Calculated properties

- LaAuGa2 [No. 166], ε_biax = -1.5% in the (0001) plane: DFT-r2SCAN volume 21.9 Å³ per atom